Computed values

Fe₃VZr₂ (R3̄m) | r2SCAN | elastic stiffness constant C11: 236 GPa | elastic stiffness constant C12: 70.1 GPa | elastic stiffness constant C13: 70.4 GPa | elastic stiffness constant C33: 202 GPa | elastic stiffness constant C44: 62.8 GPa | elastic stiffness constant C14: 6.6 GPa
HgKSb (P6₃/mmc) | r2SCAN+rVV10 | absolute value of eQV_zz/h at the antimony nucleus: 454 MHz | highest nuclear quadrupole resonance frequency of antimony: 136 MHz
Ag₂BAsS₄ (Pmn2₁) | r2SCAN | dE_g/dP: -29.1 meV/GPa | theoretical volume deformation potential of the band gap aV: 1.70 eV | theoretical direct-gap volume deformation potential aV: 0.39 eV | bulk modulus B: 58.4 GPa
NbInBa₄O₈ (Cmmm) | r2SCAN | bulk-to-shear modulus ratio: 2.09 | longitudinal wave velocity: 5.33 km/s | transverse sound velocity: 2.88 km/s | vm: 3.22 km/s | Debye characteristic temperature: 376 K | minimum lattice thermal conductivity: 0.95 W/(m K)
OsPr₆Cs₄I₁₃ (C2/m) | r2SCAN+rVV10 | elastic stiffness constant C46: 0.9 GPa
La5Ni2Ga3 (Cmcm) | r2SCAN | DOS at EF: 0.85 per eV per atom
Sc₄CCl₅ (C2/m) | r2SCAN | bare Drude plasma energy: 2.05 eV | lowest principal unscreened plasma frequency: 0.65 eV | lowest-energy plasmon: 2.49 eV | transparency window width above the plasmon energy: 0.00 eV | solar absorptance at zero transmittance: 68 % | luminous transmittance of a 10 nm thick film: 55 %
Ni₇Mg₄La₂₃ (P6₃mc) | r2SCAN | PDOS(EF) of lanthanum 5d orbitals per eV per atom of La: 1.11 | PDOS(EF) of lanthanum 4f orbitals per eV per atom of La: 0.10 | PDOS(EF) of nickel 3d orbitals per eV per atom of Ni: 0.30
Al₄CuCo₃ (P4/mmm) | r2SCAN | Drude plasma energy ħΩ_p: 3.94 eV | Fermi-surface rms average of vF: 5.57 ×10⁵ m/s | product of resistivity and mean free path: 18.4 ×10⁻¹⁶ Ω m² | smallest principal plasma frequency: 3.84 eV | ħω_p (max): 4.00 eV | ρλ along the most favorable axis: 18.0 ×10⁻¹⁶ Ω m²
Pu₂SrBa₃O₉ (C2/m) | r2SCAN shifted to the HSE06 gap | theoretical absorption edge offset above Eg: 0.21 eV | direct absorption onset at α = 10 μm⁻¹: 4.40 eV | direct absorption coefficient at 589 nm: 0.00 per μm | ideal PCE at 0.5 μm absorber thickness (direct transitions only): 6.6 %
C26H20N6 (P-1) | r2SCAN+rVV10 | theoretical direct band gap: 1.13 eV
CsC₈ (caesium graphite) (P6/mmm) | r2SCAN | σ_abs/V for a small spherical nanoparticle in water at λ = 400–700 nm: 25 μm²/μm³ | σ_abs/V for a small spherical nanoparticle in water at λ = 700–1350 nm: 16 μm²/μm³
Co₁₂Nb₂P₇ (P6̄) | r2SCAN (remark: metallic, and in good metals electrons carry most of the heat) | bulk-to-shear modulus ratio: 2.17 | longitudinal wave velocity: 7.04 km/s | transverse sound velocity: 3.76 km/s | vm: 4.20 km/s | Debye characteristic temperature: 559 K | minimum lattice thermal conductivity: 1.6 W/(m K)
Zn₂Zr₂Sc (Cmcm) | r2SCAN | elastic stiffness constant C44: 22.1 GPa | elastic stiffness constant C55: 58.8 GPa | elastic stiffness constant C66: 50.5 GPa
Sc₅LiS₈ (F4̄3m) | r2SCAN with spin–orbit coupling | SO split-off energy: 0.080 eV | valence-band spin-splitting energy: 0.00 meV | conduction-band spin splitting: 0.00 meV
C₁₄H₁₅NO₂ (Aea2) | r2SCAN+rVV10 | electron effective mass m*: 2.60 mₑ